Si substituting for C close to the interface between SiO₂ and 4H-SiC(11-20), site coordinated to 4 Si in the 4H-SiC layer, at a distance of 3.7 Å from interface 2; r2SCAN (remark: one site in one model; a metastable level in HSE06; includes a wider rearrangement of the stack; not converged with the cell's size; its depth differs with its charge; the same calculation in HSE06 missed its lab check); (+2/+1) charge transition level above the VBM of 4H-SiC: 1.63 eV
an O vacancy near the interface of Al2O3 on 4H-SiC(0001), 2.2 Å into the amorphous Al2O3 from interface 2, the C face, (000-1), of 4H-SiC against Al2O3, at a site bonded to 3 Al; TASK (remark: one site in one model; a metastable level in HSE06; includes a wider rearrangement of the stack; the same calculation in HSE06 missed its lab check); (+1/0) charge transition level above the VBM of 4H-SiC: 1.48 eV